{"compound": "Cs5Bi2At", "space_group": "I4/mcm", "method": "r2SCAN+rVV10", "formation energy per atom [eV per atom]": -0.80}
{"compound": "monoclinic K₃Ce₂PaSe₆", "space_group": "C2/m", "method": "r2SCAN+rVV10", "magnetic moment [μB/atom]": 0.33}
{"compound": "triclinic Mg₂In₃Sn₂", "space_group": "P1̄", "method": "DFT-r2SCAN", "mean Bader atomic volume of magnesium [Å³]": 8.7, "mean Bader atomic volume of indium [Å³]": 29.2, "mean Bader atomic volume of tin [Å³]": 34.3}
{"compound": "orthorhombic HfZr₂IrAu₂In₃", "space_group": "Amm2", "method": "DFT-r2SCAN", "perceptual lightness L*": 78, "CIELAB a*": 0.00, "b* (CIELAB color)": 8, "C* (CIELAB color)": 8}
{"compound": "monoclinic Au₂InSb", "space_group": "Pm", "method": "DFT-r2SCAN", "V_zz(In) [×10²¹ V/m²]": -5.51, "EFG asymmetry parameter η at the In site": 0.14, "In quadrupolar coupling magnitude [MHz]": 103, "highest-frequency In NQR line [MHz]": 17.1, "V_zz(Sb) [×10²¹ V/m²]": -1.28, "EFG asymmetry parameter η at the Sb site": 0.67}
{"compound": "monoclinic AlBr₃", "space_group": "C2/m", "method": "r2SCAN+rVV10", "formation energy per atom [eV per atom]": -1.25, "measured": "AlBr3 (P21/c): formation enthalpy = -511 kJ/mol (298 K)"}
{"compound": "C12H11Br4NO2", "space_group": "P21", "method": "r2SCAN+rVV10", "electron effective mass at 6° from [101̄] [mₑ]": 2.0, "electron m* (∥ b) [mₑ]": 2.2, "electron effective mass at 16° from [101] [mₑ]": 8.1}
{"compound": "trigonal CaAgPuCl₆", "space_group": "P3̄1c", "method": "r2SCAN+rVV10 shifted to the HSE06 gap", "photon energy hν at the 1 per micron onset of direct absorption [eV]": 4.93, "computed E_onset − E_g [eV]": 1.43, "photon energy hν at the 10 per micron onset of direct absorption [eV]": 5.90, "α_direct at λ = 589 nm [per μm]": 0.00, "theoretical maximum power conversion efficiency of a 0.5 μm thick solar cell from direct absorption [%]": 0.2}
{"compound": "tetragonal AgIrF₆", "space_group": "I4̄m2", "method": "DFT-r2SCAN", "electron effective mass [mₑ]": 17.00}
{"compound": "Y2Ni2Ag3", "space_group": "Cmmm", "method": "DFT-r2SCAN", "unscreened Drude ħω_p [eV]": 3.82, "unscreened plasma energy (minimum over polarisation directions) [eV]": 3.62, "energy of the lowest plasmon mode [eV]": 9.77, "−ε′/ε″ (633 nm)": 0.24, "opaque-surface solar absorptance α_sol [%]": 40, "daylight transmission at 10 nm thickness [%]": 26}
{"compound": "rhombohedral CaSn₂N₂", "space_group": "R3̄m", "method": "r2SCAN+rVV10", "V_zz(Ca) [×10²¹ V/m²]": -1.08, "EFG asymmetry parameter η at the Ca site": 0.00, "Ca quadrupolar coupling magnitude [MHz]": 1.06, "highest-frequency Ca NQR line [MHz]": 0.228, "V_zz(Sn) [×10²¹ V/m²]": -19.9, "EFG asymmetry parameter η at the Sn site": 0.00}
{"compound": "SrTiO3", "space_group": "R-3", "method": "DFT-r2SCAN", "Pugh's ratio B/G": 2.38, "longitudinal sound velocity [km/s]": 6.62, "S-wave velocity V_S [km/s]": 3.43, "average speed of sound [km/s]": 3.84, "θ_Debye [K]": 483, "minimum lattice thermal conductivity κ_min [W/m·K]": 1.3, "measured": "SrTiO3 (Pm-3m): Debye temperature = 433 K (oxygen-deficient, n-type); SrTiO3 (perovskite, Pm-3m): longitudinal speed of sound = 8.029 km/s (298 K, Hill average of single-crystal elastic constants, ultrasonic pulse), transverse speed of sound = 4.778 km/s (298 K, Hill average of single-crystal elastic constants, ultrasonic pulse)"}
{"compound": "orthorhombic Bi₃IrO₇", "space_group": "Cmcm", "method": "DFT-r2SCAN", "stiffness coefficient c11 [GPa]": 225, "stiffness coefficient c12 [GPa]": 111, "stiffness coefficient c13 [GPa]": 104, "stiffness coefficient c22 [GPa]": 221, "stiffness coefficient c23 [GPa]": 107, "stiffness coefficient c33 [GPa]": 265}
{"compound": "rhombohedral K₂TlAsBr₆", "space_group": "R3", "method": "r2SCAN+rVV10", "electron effective mass [mₑ]": 0.65}
{"compound": "Rb2KCuF6", "space_group": "Fm-3m", "method": "DFT-r2SCAN", "magnetic moment [μB/atom]": 0.00}
{"compound": "rhombohedral Cs₃Dy₃HfS₈", "space_group": "R3̄m", "method": "r2SCAN+rVV10", "conduction-band effective mass parallel to the ab plane [mₑ]": 0.48, "electron mass parallel to the c-axis [mₑ]": 0.81}
{"compound": "rhombohedral RaGa₂Br₆", "space_group": "R3", "method": "DFT-HSE06", "computed band gap [eV]": 4.21}
{"compound": "tetragonal Ni₅ZnTe", "space_group": "P4/mmm", "method": "DFT-r2SCAN", "remark": "metallic, and in good metals electrons carry most of the heat", "Pugh's ratio B/G": 2.56, "longitudinal sound velocity [km/s]": 5.24, "S-wave velocity V_S [km/s]": 2.66, "average speed of sound [km/s]": 2.98, "θ_Debye [K]": 378, "minimum lattice thermal conductivity κ_min [W/m·K]": 1.1}
{"compound": "tetragonal Y₅GeAs₄", "space_group": "I4/m", "method": "DFT-r2SCAN", "atomic volume [Å³/atom]": 24.8}
{"compound": "triclinic CsKSnTeSe₂", "space_group": "P1̄", "method": "r2SCAN+rVV10", "Sn 5p PDOS per atom integrated over occupied states": 2.2, "Te 5s PDOS per atom integrated over occupied states": 1.8, "barycentre of the filled part of the Te 5s band referenced to the valence band edge E_v [eV]": -10.34, "Te 5p PDOS per atom integrated over occupied states": 4.5, "barycentre of the filled part of the Te 5p band referenced to the valence band edge E_v [eV]": -1.68, "Se 4p PDOS per atom integrated over occupied states": 4.9}
{"compound": "monoclinic GdCuS₂", "space_group": "P2₁/c", "method": "DFT-r2SCAN", "electron effective mass [mₑ]": 0.74}
{"compound": "Ga3AsTe3", "space_group": "Cm", "method": "r2SCAN+rVV10", "Im ε_inter at ħω = 3 eV": 9.5, "Im ε_inter at ħω = 5 eV": 12}
{"compound": "monoclinic La₂AgPtO₆", "space_group": "C2/m", "method": "DFT-r2SCAN", "V_zz(Ag) [×10²¹ V/m²]": -4.80, "EFG asymmetry parameter η at the Ag site": 0.16, "V_zz(La) [×10²¹ V/m²]": -15.3, "EFG asymmetry parameter η at the La site": 0.89, "La quadrupolar coupling magnitude [MHz]": 76.1, "highest-frequency La NQR line [MHz]": 14.9}
{"compound": "hexagonal RbCoCl₃", "space_group": "P6₃/mmc", "method": "r2SCAN+U+rVV10", "mean Bader charge on rubidium atoms [e]": 0.89, "mean Bader charge on cobalt atoms [e]": 1.25, "mean Bader charge on chlorine atoms [e]": -0.71}